{"formula": "the reactant complex of the gas-phase ligand exchange YCp3 + AlH3 → YHCp2 + AlH2Cp", "case": "singlet", "xc": "ωB97X-D3(BJ)", "length of the Y–C bond that is cleaved in the reaction [Å]": 2.67, "MBO(Y–C) for the bond broken during the reaction": 1.26, "length of the Al–H bond that is cleaved in the reaction [Å]": 1.59, "MBO(Al–H) for the bond broken during the reaction": 0.95, "r_Y–H (bond formed during the reaction) [Å]": 5.30, "Y-H Mayer bond order (bond formed by the reaction)": 0.00}